Computed values

According to PBEsol, a beta-tin silicon(001) slab (space group I4₁/amd) (d_slab = 4.6 Å) has a mean nearest-neighbour distance of 2.406 Å, a slab thickness d between the centres of the outermost atoms of 2.774 Å and a minimum interatomic distance of 2.372 Å.
According to HSE06@PBE, the (11-20) surface of MgCdTe2 (space group P3m1) (9.3 Å film) has a theoretical band-gap energy of 2.7 eV.
At the r2SCAN level, a hafnium atom occupying a gallium lattice site in cubic ordered In₀.₇₅Ga₀.₂₅Sb (space group P-43m) (1/4 substitution) shows a theoretical largest gap near EF of 0.484 eV and a theoretical electronic gap between occupied and empty levels of 0.000 eV.
At the PBEsol level, a pyrite palladium diselenide(110) slab (d_slab = 4.5 Å) (remark: doubtful: the gap is so narrow that the bands may be crossed or inverted) shows a theoretical Eg^dir of 0.077 eV.
At the PET-OMAD-S+D3(BJ) (machine-learned potential) level, an ultrathin sheet of 2H β-gallium selenide (3L) shows an energy of cleavage of 0.5 J/m².
At the HSEsol level, a wurtzite indium nitride(11-20) slab (d_slab = 3.6 Å) shows a theoretical Eg^dir of 2.152 eV. Experiment gives bulk InN (P63mc) a band gap of 0.7 eV (approximate).
According to PBE, a silver atom occupying a lead lattice site (next to 4 Se and 2 Te) in orthorhombic ordered PbSe₀.₂Te₀.₈ (space group Fmmm) (1/15 substitution) (remark: doubtful) has a total magnetic moment per cell of 0.334 Bohr magnetons and a largest atomic spin magnetic moment of 0.096 Bohr magnetons.
According to PBEsol, triclinic ordered Ga₁.₅Al₀.₂₅In₀.₂₅O₃ (space group P1) has a ΔHf of -2.0 eV/atom.
According to PBE+D3(BJ), a beta-germanium nitride(0001) slab (d_slab = 6.2 Å) has a theoretical Eg^dir of 1.036 eV.
According to PBEsol, a lead atom occupying an antimony lattice site in a sheet of ScSbSeTe₂ (1/7 substitution) has a theoretical largest gap near EF of 0.885 eV and a theoretical electronic gap between occupied and empty levels of 0.000 eV.
At the PBE level, an ilmenite-type magnesium metastannate(11-20) slab (space group R-3) (d_slab = 10.7 Å) shows a specific surface energy of 1.4 J/m².
According to PBE, an orthorhombic platinum silicide(001) slab (space group Pnma) (d_slab = 12.0 Å) has a specific surface energy of 1.4 J/m².
At the PET-OMat-S (machine-learned potential) level, ZrCrRu2 (space group P4/mmm) shows a ΔHf of -0.1 eV/atom.
At the PBE level, an orthorhombic WMo₂Si₆(001) slab (space group C222) (d_slab = 19.7 Å) shows an electron work function of 4.2 eV.
At the PET-MAD-S 1.6 (machine-learned potential) level, a hafnium atom occupying a tantalum lattice site in orthorhombic TiTaAl₂ (space group Cmmm) (1/9 substitution) shows a substitution energy of -0.2 eV.
According to PBEsol, a trigonal ordered MgS₀.₅Se₀.₅(11-20) slab (space group P3m1) (d_slab = 10.3 Å) has a valence band maximum below the vacuum level of 6.1 eV.
According to PBEsol, P substituting for Ge (next to 2 Si and 2 Sn) in SnSi2Ge3 (space group I-4m2) (under +1% of biaxial strain in the (001) plane, 1 in 15) has a theoretical electronic gap between occupied and empty levels of 0.000 eV.
According to PBE, wurtzite cadmium sulfide (space group P6₃mc) has a theoretical band-gap energy of 1.1 eV. Experimentally, it has a band gap of 2.42 eV (bulk).
At the LDA level, a rhombohedral ordered PbS₀.₅Se₀.₅(11-20) slab (space group R-3m) (d_slab = 4.3 Å) shows a conduction band minimum below the vacuum level of 3.5 eV.
At the r2SCAN level, an orthorhombic WMoO₅(010) slab (space group Amm2) (d_slab = 7.5 Å) shows an electron work function of 4.2 eV.
At the PET-MAD-S 1.6 (machine-learned potential) level, orthorhombic Zr₂NbC₃ (space group Immm) shows a ΔHf of -0.9 eV/atom.
According to PBE, Cd2P2O7 (space group C2/m) has a ρ_calc of 4.629 g/cm^3, a mean nearest-neighbour distance of 1.675 Å, a lattice parameter a of 6.919 Å, a b-axis length of 9.045 Å, a c-axis length of 4.667 Å and a conventional unit cell angle β of 101.6 °. Experiment gives Cd2P2O7 (P-1) a density of 4.965 g/cm³ (288 K).
At the PBE+D3(BJ) level, an ultrathin sheet of SbGaSe₂Te (remark: doubtful) shows a conduction band minimum below the vacuum level of 4.3 eV.
According to RPBE, trigonal Al₆AsP₅ (space group P31m) has a mean high-frequency relative permittivity of 8.235.